Simulation summary

At the r2SCAN level, the (1 1 1) facet of boron nitride in No. 216 (N atom 0.17 Å beneath the outermost atom on one side of a stepped slab, thickness 18.8 Å, in-plane cell 5.11 Å × 5.11 Å, cell angle 60°) (remark: may depend on the slab's thickness; the slab has begun to turn into another phase) shows a Bader charge of -2.23 e and a shortest N-B distance of 1.426 Å.
At the r2SCAN level, the (1 0 0) facet of nickel monosilicide in No. 62 (MnP-type structure, axes b < a < c, 15.3 Å slab, with a stepped cut in a cell of 6.49 × 6.49 Å at 118°, on one of the slab's two faces, for the outermost Ni atom) (remark: may depend on the slab's thickness) shows a Bader charge of -0.37 e and a shortest Ni-Si distance of 2.277 Å.
At the r2SCAN level, the (0001) facet of beryllium oxide in No. 186 (wurtzite-type slab 21.9 Å thick, stepped surface with cell edges of 5.39 and 5.39 Å enclosing 60°, for the beryllium atom 1.20 Å deeper than the top atom of one face) (remark: may depend on the slab's thickness) shows a Bader charge of 1.73 e and a shortest Be-O distance of 1.527 Å.
At the r2SCAN level, the (01-12) facet of tungsten carbide in No. 187 (WC-type, stepped cut, slab 16.1 Å, a × b = 5.79 × 5.82 Å, one face, C 1.44 Å deeper than the outermost atom) (remark: r2SCAN probably overstates the clean faces' magnetism) shows a Bader charge of -1.37 e and a shortest C-W distance of 2.103 Å.
At the r2SCAN level, the (11-20) facet of tantalum nitride in No. 187 (WC-type, stepped cut, slab 16.1 Å, a × b = 2.88 × 10.17 Å, one face, N 0.97 Å deeper than the outermost atom) (remark: r2SCAN probably overstates the clean faces' magnetism) shows a Bader charge of -1.59 e, a shortest N-Ta distance of 2.03 Å and an atomic magnetic moment of 0.01 μB.
At the r2SCAN level, the (1 1 1) facet of iron monoaluminide in No. 221 (Fe site 1.02 Å under the highest surface atom, stepped slab, 16.4 Å thick, 4.02 × 6.96 Å² cell) (remark: a lower, probably false magnetic state was set aside) shows a Bader charge of -2.08 e and a shortest Fe-Al distance of 2.344 Å.
According to r2SCAN, the (0 0 1) facet of diplatinum silicide in No. 139 (Pt site 1.16 Å under the highest surface atom, stepped slab, 17.9 Å thick, 5.58 × 5.58 Å² cell) has a Bader charge of -0.84 e and a shortest Pt-Si distance of 2.332 Å.
According to r2SCAN, the (111) surface of NbC in Fm-3m (15.5 Å slab, with a stepped cut in a cell of 6.34 × 6.34 Å at 60°, on one of the slab's two faces, for the Nb atom 1.29 Å below the outermost atom) (remark: r2SCAN probably overstates the clean faces' magnetism; may depend on the slab's thickness) has a Bader charge of 1.10 e and a shortest Nb-C distance of 2.119 Å.
According to r2SCAN, the (10-10) facet of Pd2Al3 in No. 164 (D513 structure, 18.2 Å slab, cut between atomic planes 1.22 Å apart, with Al outermost on one side and Pd and Al on the other, reconstructed in a cell of 5.16 × 8.43 Å, on the side cut with Al outermost, for the Al atom 0.09 Å below the outermost atom) has a Bader charge of 0.76 e and a shortest Al-Al distance of 2.574 Å.
According to r2SCAN, the (0001) facet of zinc oxide in No. 186 (wurtzite-type slab 20.9 Å thick, stepped surface with cell edges of 6.48 and 6.48 Å enclosing 60°, for the oxygen atom 0.95 Å deeper than the top atom of one face) (remark: may depend on the slab's thickness) has a Bader charge of -1.22 e and a shortest O-Zn distance of 1.879 Å.